First-principles data

ZnHg₂Se₂Te (P1) | r2SCAN meta-GGA | mean Zn–neighbor distance (4 nearest neighbors): 2.531 Å
ZnCd₃SSe₂Te (Amm2) | DFT (PBEsol) | mean Zn–neighbor distance (4 nearest neighbors): 2.489 Å
Zn3CdSSeTe2 (Amm2) | DFT (PBEsol) | mean Zn–neighbor distance (4 nearest neighbors): 2.530 Å
ZnMoO₄ (zinc molybdenum oxide) (C2/c) | DFT (PBEsol) | mean Zn–neighbor distance (4 nearest neighbors): 2.037 Å
Be6Hg2Mg3ZnTe12 (Cm) | HSE06 hybrid DFT | mean Zn–neighbor distance (4 nearest neighbors): 2.641 Å | mean Mg–neighbor distance (4 nearest neighbors): 2.729 Å
La4Pd4Zn3Sn (Pm) | r2SCAN meta-GGA | mean Zn–neighbor distance (4 nearest neighbors): 2.742 Å | mean Sn–neighbor distance (4 nearest neighbors): 2.782 Å
Be₆Hg₂MgZn₃Te₁₂ (Cm) | HSE06 hybrid DFT | mean Zn–neighbor distance (4 nearest neighbors): 2.630 Å | mean Mg–neighbor distance (4 nearest neighbors): 2.718 Å
ZnGePAs (Cc) | DFT (PBEsol) | mean Zn–neighbor distance (4 nearest neighbors): 2.391 Å
Zn₂Hg₃Se₂Te₃ (Cm) | r2SCAN meta-GGA | mean Zn–neighbor distance (4 nearest neighbors): 2.576 Å | mean Hg–neighbor distance (4 nearest neighbors): 2.782 Å
Mg₃ZnGa₂P₂N₈ (P1) | HSE06 hybrid DFT | mean Zn–neighbor distance (4 nearest neighbors): 2.037 Å
ZnCd3Hg2S4Se2 (P1) | HSE06 hybrid DFT | mean Zn–neighbor distance (4 nearest neighbors): 2.406 Å
BeZn₂CdSeTe₃ (Cm) | HSE06 hybrid DFT | mean Zn–neighbor distance (4 nearest neighbors): 2.620 Å | mean Cd–neighbor distance (4 nearest neighbors): 2.740 Å
ZnCdHg₈S₄Se₆ (C222) | r2SCAN meta-GGA | mean Zn–neighbor distance (4 nearest neighbors): 2.365 Å
Cd₂ZnS₃ (Cc) | HSE06 hybrid DFT | mean Zn–neighbor distance (4 nearest neighbors): 2.363 Å
MgZnSSe (Pm) | DFT (PBEsol) | mean Zn–neighbor distance (4 nearest neighbors): 2.400 Å | mean Mg–neighbor distance (4 nearest neighbors): 2.493 Å